Simulation summary

Within r2SCAN-D4//ωB97X-D3(BJ), gaseous W(O)Me (name: methyloxotungsten) (remark: not checked against measurements) is found to have a VIE of 7.98 eV, an adiabatic IE of 7.48 eV, a vertical electron affinity of 1.10 eV, an adiabatic electron affinity E_ea of 1.12 eV and a vertical detachment energy (VDE) of the anion of 1.14 eV.

Ti2Pd3 in Cmcm, #63 (r2SCAN-relaxed structure, c < b < a) was studied in r2SCAN+SOC, where its average Fermi velocity equals 3.12 ×10⁵ m/s.

Within DFT (r2SCAN), normal O site near the interface of an amorphous HfO2 film on amorphous InGa3Zn2O8 (6.3 Å into the amorphous InGa3Zn2O8 from interface 2, total charge +1, reaction: O-H → H on another O, sought towards the channel's middle) (remark: one path at one site in one model; the start is hardly a minimum; the reactants have a lower arrangement; the products have a lower arrangement; not checked against measurements) is found to have a reaction energy, ΔE of -0.73 eV.

Within rev-vdW-DF2, the surface reaction CH2C(O)CHC(CH2)O* → CH2CCHC(CH2)O* + O* on the Si-terminated PtSi(011) surface (axes b < a < c) (remark: this method missed its lab check; the barrier may be too low, as DFT didn't follow the whole path) is found to have an energy barrier for the surface reaction from the adsorbed initial state of 1.60 eV.

Within transition-state theory on PBE0-D3(BJ) on r2SCAN+rVV10 geometries, one N2 molecule in amorphous SiC:H dielectric whose H atomic fraction is 42% (represented by Si40C44H60) (remark: not checked against measurements; the glass is a bond-switching model; uncertain by an order of magnitude or more; a real film may be far more permeable; in some cells the top is approximate, as no saddle converged) is found to have a log10 P (P in mol m⁻¹ s⁻¹ Pa⁻¹, dilute gas, 25 °C, median of 5 cells) of -48.2, a log10 P (P in mol m⁻¹ s⁻¹ Pa⁻¹, dilute gas, 200 °C, median of 5 cells) of -36.1 and a log10 P (P in mol m⁻¹ s⁻¹ Pa⁻¹, dilute gas, 400 °C, median of 5 cells) of -29.9.

Within r2SCAN+rVV10, the reaction Br* + H* → HBr(g) (recombinative desorption) at two neighbouring top atoms (Si-Br and Ge-H) on otherwise H-covered Si(111) (1.15 nm² cell) (remark: a state with two lone dangling bonds may have a lower, spin-polarized form) is found to have a difference in zero-point energy between the separated products and the reactant state (products minus reactant) of -0.07 eV.

Within transition-state theory on HSE06-D3(BJ)//r2SCAN+rVV10, the reaction OH* + EtSH → SEt* + H2O (surface group's replacement) on hydroxylated β-Ga2O3(010), with 5.8 terminal OH and 5.8 bridging OH per nm² (1.37 nm² cell) (remark: not checked against measurements; the products lie above the transition state) is found to have a log10(rate/s⁻¹) per free site from the gas at 1 Torr, 200 °C of 4.3, a log10(rate/s⁻¹) per free site from the gas at 1 Torr, 300 °C of 3.7, a log10(rate/s⁻¹) per free site from the gas at 1 Torr, 400 °C of 3.2, a log10[k(100 °C)/s⁻¹], starting from the adsorbed state of 8.8, a log10[k(200 °C)/s⁻¹], starting from the adsorbed state of 9.7 and a log10[k(300 °C)/s⁻¹], starting from the adsorbed state of 10.2.

the reaction MoH2Cp2(g) + 2 SiH3CH3(g) → MoSi2(s) + 6 C2H2(g) + 6 H2(g) was studied in ωB97M(2) with measured sublimation enthalpies and rev-vdW-DF2's formation energy of the solid (remark: the same calculation in ωB97M-V missed its lab check), where its Δ_rH(298 K) equals 11.52 eV.

Within DD-PBE0 on HSE06 geometries, an O vacancy in ZnO (charge +1, spin 1/2, about C3v symmetry, nucleus: Zn with 3 O at 1.93 to 1.94 Å, with the most spin, mean of 3 alike) (remark: this charge is never the stable one) is found to have a quadrupole coupling constant of ⁶⁷Zn of 44.2 MHz and an atomic spin population (Voronoi partitioning) of 0.160 electrons.

the asymmetric 48.2° grain boundary (5 -7 1)/(-1 -1 1) (Σ15) in fluorite CoSi2 was studied in RPBE (remark: not checked against measurements), where its grain boundary energy per unit area equals 0.93 J m⁻².

Within HSE06 + a hydrogenic model with r2SCAN's band mass, Si on Ga's site in wurtzite GaN in P63mc (remark: the host's gap may be too narrow; this method missed its lab check) is found to have a (+1/0) thermodynamic transition level above the valence band edge of 3.19 eV and a (+1/0) thermodynamic transition level below the conduction band edge of 0.03 eV. Experiment gives GaN (P63mc) a defect level below the conduction band of 30.18 meV (for Si, donor, Ga site, freestanding GaN substrate, magneto-optics and two-electron photoluminescence). Experiment gives GaN (wurtzite, P63mc) a defect level below the conduction band of 0.029 eV (for Si, donor, infrared spectroscopy).

An H atom (neighbours Zn at 1.71 Å (which has 5 O), Zn at 1.72 Å (4 O); nearest O at 2.33 and 2.62 Å) at interstitial H (charge -1; as H on metal; nearest metals Zn at 1.7 Å, Zn at 1.7 Å, In at 2.6 Å, Zn at 2.8 Å and Zn at 3.0 Å) in non-crystalline In-Zn oxide of metal composition In:Zn = 1:3 was studied in HSE06 on r2SCAN geometries (remark: such values missed their lab check, which had only other elements; a learned potential made the glass; usually not the lowest form at this charge; includes a lasting rearrangement of the glass), where its electric quadrupole coupling constant C_Q of the ²H nucleus equals 0.066 MHz and its η (EFG) equals 0.25.

the reaction RuCp2* → Ru(Cp)* + (Cp)* on Ru(0001) precovered with 7.5 H per nm² (in-plane cell area 1.59 nm²) was studied in r2SCAN+rVV10//rev-vdW-DF2 (remark: the same calculation in rev-vdW-DF2 missed its lab check on clean surfaces' barriers; DFT didn't follow the whole path), where its energy barrier for the surface reaction from the adsorbed initial state equals 1.50 eV and its apparent activation barrier, referenced to the gas-phase reactant equals 0.13 eV.

Within DFT (r2SCAN), an O atom (bonded to 3 In and 1 Ga; 3.44 Å from the defect) at an O vacancy holding one H (charge -1; as H on metal; the missing O was bonded to 2 In and 1 Zn; nearest metals In at 1.8 Å, In at 1.8 Å, Zn at 2.0 Å, Ga at 3.0 Å and Ga at 3.4 Å) in amorphous InGaZnO4 (cooled at 3 K/ps) (remark: such values missed their lab check; a learned potential made the glass; metals trap two of the electrons, and in HSE06 such forms are almost never as stable as charge +1) is found to have a ¹⁷O QCC (C_Q) of -1.86 MHz and a η (EFG) of 0.37.

Within rev-vdW-DF2, pseudomorphic Ti/Hf(0001) (remark: the same calculation in r2SCAN+rVV10 missed its lab check on wetting) is found to have a wetting energy per atom for monolayer 1 (relative to unstrained bulk metal, negative if wetting is favorable) of 0.20 eV, a ΔE_f (ML 2) per atom vs. unstrained bulk metal of 0.10 eV, a ΔE_f (ML 3) per atom vs. unstrained bulk metal of 0.15 eV, a Δγ = (E_ML/sub − E_sub − N E_bulk)/A of 0.37 J m⁻², an adsorption energy per atom of the first monolayer, free-atom reference (positive = exothermic) of 5.18 eV and an energy per atom for the first ML to go subsurface, under the outermost substrate layer of -0.10 eV.

t-Hf0.5Zr0.5O2:Mg (P42/nmc) with 3.12% Mg on the cation sublattice and 1.56% charge-compensating V_O on the O sublattice (film constrained in plane to the (001) net of the polar phase, biaxially strained by -1%, own lowest-energy orientation, alloy modeled by one Zr16Hf15MgO63 SQS) was studied in DFT (PBEsol) (remark: not checked against measurements), where its ⟨ε_∞⟩ equals 5.31.

CO adsorbed on O-precovered Ir(111) with 9.7 O atoms per nm² (in-plane cell area 1.03 nm²) was studied in rev-vdW-DF2 (remark: the layer rearranges into a higher form than its reference, and a lower one may exist; the search may have missed a lower arrangement of the layer), where its total net Bader charge summed over the adsorbate atoms equals -0.04 e, its adsorption-induced work function change equals 0.00 eV and its top harmonic vibrational frequency of the adsorbed species equals 2036 cm-1.

Within transition-state theory on RPBE//r2SCAN+rVV10, the etch step (*Si)3SiF + H2O(g) → (*Si)2SiF(OH) + *SiH (H2O breaking the Si-Si back bond) on Si(111) with a monolayer of F (one on each outermost Si atom) (simulation cell of 1.15 nm²) (remark: r2SCAN+rVV10 missed its lab check on barriers) is found to have a log10(r/s⁻¹) for barrier crossing per vacant site from the gas at 1 Torr and 25 °C of -26.9, a log10(r/s⁻¹) for barrier crossing per vacant site from the gas at 1 Torr and 250 °C of -14.4 and a log10(r/s⁻¹) for barrier crossing per vacant site from the gas at 1 Torr and 600 °C of -7.6.

Al on Hf's site next to N on O's site in monoclinic HfO2 in P21/c (charge -1, spin 1/2, on the O site with 3 Hf at a mean 2.08 Å, about C1 symmetry, nucleus: O with 3 Hf at 2.04 to 2.14 Å, 2.81 Å from the atom with the most spin) was studied in r2SCAN on HSE06 geometries (remark: this charge is never the stable one), where its ¹⁷O nuclear quadrupole coupling e²Qq/h equals 0.75 MHz and its atomic spin population (Voronoi partitioning) equals 0.033 electrons.

Ir in an interstitial position in 4H-SiC in P63mc, #186 (total spin moment of 1 μB in the +2 charge state and 0 μB in the +1 charge state, with a metastable structure in the +2 charge state) was studied in DFT (r2SCAN) (remark: one charge is never the lowest (negative U); this method missed its lab check), where its (+2/+1) thermodynamic transition level above the valence band edge equals 0.01 eV and its (+2/+1) thermodynamic transition level below the conduction band edge equals 2.60 eV.

The recoil ejection of Si(OH)2 from the surface of α-quartz SiO2(0001) with 9.7 geminal silanols per nm² (center-of-mass impulse on Si(OH)2 along the outward normal, with its Si atom 1.00 Å below the highest atom and 2 Si-O bonds to the substrate, cell area 1.44 nm², T = 0 K) was studied in DFT (r2SCAN) (remark: not checked against measurements), where its unrelaxed removal energy of neutral Si(OH)2 (all atoms fixed) equals 11.96 eV.

As on Y's site in YAG (Y3Al5O12) in Ia-3d was studied in DD-RSH-CAM, where its shortest As–O separation, defect charge +2 equals 1.84 Å, its off-center displacement of As (charge state +2) equals 0.67 Å, its shortest As–O separation, defect charge 0 equals 1.85 Å and its off-center displacement of As (charge state 0) equals 0.64 Å.

Within ωB97M-V/C-PCM//B3LYP-D4, the cleavage of the Si–O bond by aqueous H2PO4⁻ in the Si(OSiH3)2F-OSiH3 cluster model of SiO2 (3 additional explicit H₂O, etchant at 1 mol L⁻¹, alternative pathway (associative) rather than the lowest found) (remark: this method missed its lab check) is found to have an effective activation Gibbs energy at 25 °C (maximum rise above the lowest preceding minimum, reactants included) of 53.6 kJ/mol.

Al(CH3)2(a) → Al(CH3)(a) + CH3(a) on the rhodium (211) surface was studied in harmonic transition-state theory on RPBE//rev-vdW-DF2, where its log10 of the forward rate coefficient in s⁻¹ at 200 °C equals 12.6, its log10 of the forward rate coefficient in s⁻¹ at 300 °C equals 12.6, its log10 of the forward rate coefficient in s⁻¹ at 400 °C equals 12.6 and its log10 k_b (s⁻¹ per site, unit coverages) at 300 °C equals 4.2.